Within DFT-HSE06, monoclinic Rh$_{3}$PtGa$_{2}$ (space group P2/m, No. 10) (remark: without LO-TO splitting) is found to have a top optical phonon of 248 cm⁻¹.